Si2GeSn (R3m), +3% shear strain between [11-20] and [0001] | PBEsol | mean nearest-neighbor separation: 2.446 Å | shortest Si–X distance (X in the first shell): 2.397 Å | distance from Si to its farthest first-shell neighbor: 2.594 Å
PdFe (R3̄m), -3% biaxial strain in the (0001) plane, other dimensions held | PBEsol | mean nearest-neighbor separation: 2.599 Å | shortest Pd–X distance (X in the first shell): 2.599 Å | distance from Pd to its farthest first-shell neighbor: 2.620 Å
Mg₃CdO₄ (P4̄m2) | r2SCAN (remark: doubtful) | mean nearest-neighbor separation: 2.003 Å | cell parameter along the c axis: 9.441 Å
Sn₂CO₂, free-standing 2D crystal, +3% biaxial strain in its plane | PBEsol | mean nearest-neighbor separation: 2.044 Å | height difference Δz between the highest and lowest atoms: 4.331 Å | shortest Sn–X distance (X in the first shell): 2.016 Å | distance from Sn to its farthest first-shell neighbor: 2.154 Å
Ga₄N (P4̄3m), on the lattice of Fe4N | LDA | mean nearest-neighbor separation: 1.750 Å | average distance from the Ga site to the atoms in its nearest-neighbour shell: 1.750 Å
tetragonal TiBaO₃ (P4mm), +1.5% biaxial strain in the (100) plane, other dimensions held | PBEsol | mean nearest-neighbor separation: 2.085 Å | shortest Ti–X distance (X in the first shell): 1.818 Å | distance from Ti to its farthest first-shell neighbor: 2.295 Å
VTiO₄ (Cmmm), +2.4% biaxial strain in the (100) plane, other dimensions held | PBEsol | mean nearest-neighbor separation: 1.946 Å | shortest V–X distance (X in the first shell): 1.946 Å | distance from V to its farthest first-shell neighbor: 1.948 Å
GaBSb₂ (R3m), on the lattice of InBSb2 | PBE | mean nearest-neighbor separation: 2.487 Å | mean distance between the gallium site and the 4 closest atoms: 2.712 Å
Al₂O₃ (R3̄c), on the lattice of Ga2O3 | PBE | mean nearest-neighbor separation: 1.971 Å | mean distance between the aluminum site and the 6 closest atoms: 2.027 Å
SiO₂ (P6₃22), +2.4% biaxial strain in the (10-10) plane, other dimensions held | PBE | mean nearest-neighbor separation: 1.628 Å | shortest Si–X distance (X in the first shell): 1.625 Å | distance from Si to its farthest first-shell neighbor: 1.637 Å
NiCuO₄, free-standing 2D crystal, +1% biaxial strain in its plane | PBEsol | mean nearest-neighbor separation: 1.859 Å | height difference Δz between the highest and lowest atoms: 1.932 Å | shortest Ni–X distance (X in the first shell): 1.847 Å | distance from Ni to its farthest first-shell neighbor: 1.861 Å
NiPtGe₂ (Pmc2₁), +2.4% biaxial strain in the (001) plane, other dimensions held | PBE | mean nearest-neighbor separation: 2.453 Å | shortest Ni–X distance (X in the first shell): 2.439 Å | distance from Ni to its farthest first-shell neighbor: 2.572 Å
MgSnO₂, free-standing 2D crystal, +2% biaxial strain in its plane | r2SCAN | mean nearest-neighbor separation: 1.994 Å | height difference Δz between the highest and lowest atoms: 6.646 Å | shortest O–X distance (X in the first shell): 1.928 Å | distance from O to its farthest first-shell neighbor: 2.856 Å
fluorite-type CoSi₂, -3% uniaxial strain along [111], other dimensions held | PBEsol | mean nearest-neighbor separation: 2.258 Å | shortest Si–X distance (X in the first shell): 2.258 Å | distance from Si to its farthest first-shell neighbor: 2.284 Å
R-phase FeBiO₃, -4.5% biaxial strain in the (0001) plane, other dimensions held | PBE (remark: not the ground state) | mean nearest-neighbor separation: 2.018 Å | shortest Bi–X distance (X in the first shell): 2.386 Å | distance from Bi to its farthest first-shell neighbor: 2.407 Å
NdOBr (Cmme), +1.5% uniaxial strain along [100], other dimensions held | PBEsol | mean nearest-neighbor separation: 2.605 Å | shortest O–X distance (X in the first shell): 2.318 Å | distance from O to its farthest first-shell neighbor: 2.318 Å
PbO (P4/nmm), on the lattice of SnO | rev-vdW-DF2 | mean nearest-neighbor separation: 2.289 Å | mean distance between the lead site and the 4 closest atoms: 2.289 Å
Sr2ZrHfO6 (Pmm2), on the lattice of Sr2ZrTiO6 | PBEsol | mean nearest-neighbor separation: 2.123 Å | mean distance between the hafnium site and the 5 closest atoms: 1.999 Å
CdI2-type HfSe₂, +3% biaxial strain in the (0001) plane, other dimensions held | PBE+D3(BJ) | mean nearest-neighbor separation: 2.694 Å | shortest Se–X distance (X in the first shell): 2.694 Å | distance from Se to its farthest first-shell neighbor: 2.694 Å
Sc3AlO6 (Cm), +1.6% uniaxial strain along [010], other dimensions held | PBE | mean nearest-neighbor separation: 1.981 Å | shortest O–X distance (X in the first shell): 1.848 Å | distance from O to its farthest first-shell neighbor: 2.382 Å
AlInSc₂N₄ (C2/m), +2.4% uniaxial strain along [100], other dimensions held | PBE | mean nearest-neighbor separation: 2.190 Å | shortest In–X distance (X in the first shell): 2.275 Å | distance from In to its farthest first-shell neighbor: 2.329 Å
thortveitite-type V₂Cd₂O₇, -3.6% biaxial strain in the (001) plane, other dimensions held | r2SCAN | mean nearest-neighbor separation: 1.786 Å | shortest O–X distance (X in the first shell): 1.687 Å | distance from O to its farthest first-shell neighbor: 1.749 Å
FeB-type TiSi, +3.6% biaxial strain in the (001) plane, other dimensions held | r2SCAN | mean nearest-neighbor separation: 2.521 Å | shortest Ti–X distance (X in the first shell): 2.595 Å | distance from Ti to its farthest first-shell neighbor: 2.804 Å
Pt2SSe3, sheet, +1.2% biaxial strain in its plane | PBE | mean nearest-neighbor separation: 2.480 Å | height difference Δz between the highest and lowest atoms: 2.644 Å | shortest Pt–X distance (X in the first shell): 2.425 Å | distance from Pt to its farthest first-shell neighbor: 2.554 Å
TiGeO₄ (P4̄2₁m), on the lattice of HfGeO4 | PBEsol | mean nearest-neighbor separation: 1.959 Å | mean distance between the titanium site and the 6 closest atoms: 2.011 Å
MnB₂ (P6/mmm), +2.25% biaxial strain in the (0001) plane, other dimensions held | PBEsol | mean nearest-neighbor separation: 1.937 Å | shortest Mn–X distance (X in the first shell): 2.282 Å | distance from Mn to its farthest first-shell neighbor: 2.282 Å
GaIn₆As₇ (R3m), +1% biaxial strain in the (0001) plane, other dimensions held | PBE | mean nearest-neighbor separation: 2.655 Å | shortest In–X distance (X in the first shell): 2.683 Å | distance from In to its farthest first-shell neighbor: 2.695 Å
AuKS₅ (Ibam), +3.6% shear strain between [010] and [001] | PBE | mean nearest-neighbor separation: 2.299 Å | shortest Au–X distance (X in the first shell): 2.319 Å | distance from Au to its farthest first-shell neighbor: 2.320 Å
WTaSe₂Te₂ (P6̄m2), -3% uniaxial strain along [1-100], other dimensions held | rev-vdW-DF2 | mean nearest-neighbor separation: 2.652 Å | shortest Se–X distance (X in the first shell): 2.590 Å | distance from Se to its farthest first-shell neighbor: 2.609 Å
SnSe₂, free-standing 2D crystal, +0.5% biaxial strain in its plane | PBE | mean nearest-neighbor separation: 2.751 Å | height difference Δz between the highest and lowest atoms: 3.180 Å | shortest Sn–X distance (X in the first shell): 2.751 Å | distance from Sn to its farthest first-shell neighbor: 2.751 Å
Al₄Tb (Imma), -3% biaxial strain in the (001) plane, other dimensions held | PBEsol | mean nearest-neighbor separation: 2.709 Å | shortest Al–X distance (X in the first shell): 2.561 Å | distance from Al to its farthest first-shell neighbor: 3.088 Å
Na₃Sb (Pmm2), +2.4% uniaxial strain along [010], other dimensions held | r2SCAN | mean nearest-neighbor separation: 3.284 Å | shortest Na–X distance (X in the first shell): 3.230 Å | distance from Na to its farthest first-shell neighbor: 3.753 Å